Simulation summary

## CaYAg2 [P4/mmm]
r²SCAN results
mean Bader charge (Ca): 1.33 e
mean Bader charge (Y): 1.57 e
mean Bader charge (Ag): -1.45 e

## La2NiPt [Amm2]
r²SCAN results
mean Bader charge (La): 1.34 e
mean Bader charge (Ni): -1.03 e
mean Bader charge (Pt): -1.64 e

## tin selenide [R3m]
r²SCAN+rVV10 results
mean Bader charge (Sn): 0.91 e
mean Bader charge (Se): -0.91 e

## Ca3In2Sn3 [Cmcm]
r²SCAN results
mean Bader charge (Ca): 1.36 e
mean Bader charge (In): -0.41 e
mean Bader charge (Sn): -1.08 e

## Fe2Pd8Au [Immm]
r²SCAN results
mean Bader charge (Fe): 0.85 e
mean Bader charge (Pd): -0.19 e
mean Bader charge (Au): -0.20 e

## AgBi3O4Cl2 [Amm2]
r²SCAN results
mean Bader charge (Ag): 0.68 e
mean Bader charge (Bi): 1.89 e
mean Bader charge (O): -1.22 e
mean Bader charge (Cl): -0.75 e

## HoMn4Al8 [I4/mmm]
r²SCAN results
mean Bader charge (Ho): 1.46 e
mean Bader charge (Mn): -1.22 e
mean Bader charge (Al): 0.43 e

## YCoC2 [Cmcm]
r²SCAN results
mean Bader charge (Y): 1.80 e
mean Bader charge (Co): 0.18 e
mean Bader charge (C): -0.99 e

## LaRh6Ge3Sb [P-6m2]
r²SCAN results
mean Bader charge (La): 1.59 e
mean Bader charge (Rh): -0.47 e
mean Bader charge (Ge): 0.20 e
mean Bader charge (Sb): 0.65 e

## FrNaAg2Po2 [P-3m1]
r²SCAN+rVV10 results
mean Bader charge (Fr): 0.73 e
mean Bader charge (Na): 0.83 e
mean Bader charge (Ag): -0.06 e
mean Bader charge (Po): -0.72 e

## SrPd4P6 [C2/c]
r²SCAN results
mean Bader charge (Sr): 1.45 e
mean Bader charge (Pd): -0.16 e
mean Bader charge (P): -0.13 e

## Fe3Ga4 [C2/m]
r²SCAN results
mean Bader charge (Fe): -0.03 e
mean Bader charge (Ga): 0.02 e

## Sc2ZrCu3Al3 [Amm2]
r²SCAN results
mean Bader charge (Sc): 1.55 e
mean Bader charge (Zr): 1.40 e
mean Bader charge (Cu): -2.23 e
mean Bader charge (Al): 0.74 e

## Fe2P2O7 [C2/m]
r²SCAN+U results
mean Bader charge (Fe): 1.56 e
mean Bader charge (P): 3.90 e
mean Bader charge (O): -1.56 e

## strontium aluminosilicate [P-3c1]
r²SCAN results
mean Bader charge (Sr): 1.72 e
mean Bader charge (Al): 2.58 e
mean Bader charge (Si): 3.33 e
mean Bader charge (O): -1.69 e

## HfZrAuZn [Amm2]
r²SCAN results
mean Bader charge (Hf): 1.37 e
mean Bader charge (Zr): 1.31 e
mean Bader charge (Au): -1.81 e
mean Bader charge (Zn): -0.87 e

## tin thiohypodiphosphate [R-3]
r²SCAN+rVV10 results
mean Bader charge (Sn): 1.10 e
mean Bader charge (P): 1.27 e
mean Bader charge (S): -0.79 e

## lanthanum iodide [Cmcm]
r²SCAN+rVV10 results
mean Bader charge (La): 1.87 e
mean Bader charge (I): -0.62 e

## Gd2Mo3O12 [Pba2]
r²SCAN results
mean Bader charge (Gd): 2.30 e
mean Bader charge (Mo): 2.75 e
mean Bader charge (O): -1.07 e

## CuScSnTe3 [Cmcm]
r²SCAN+rVV10 results
mean Bader charge (Cu): 0.13 e
mean Bader charge (Sc): 1.66 e
mean Bader charge (Sn): 0.82 e
mean Bader charge (Te): -0.87 e

## Ba2Mg3AlSn4 [P-4m2]
r²SCAN results
mean Bader charge (Ba): 1.25 e
mean Bader charge (Mg): 1.45 e
mean Bader charge (Al): 0.57 e
mean Bader charge (Sn): -1.85 e

## LaPt3In2 [Pnma]
r²SCAN results
mean Bader charge (La): 1.63 e
mean Bader charge (Pt): -1.00 e
mean Bader charge (In): 0.68 e

## Al5Si [Cmmm]
r²SCAN results
mean Bader charge (Al): 0.33 e
mean Bader charge (Si): -1.66 e

## La3Al9Ge2 [Immm]
r²SCAN results
mean Bader charge (La): 1.28 e
mean Bader charge (Al): -0.11 e
mean Bader charge (Ge): -1.42 e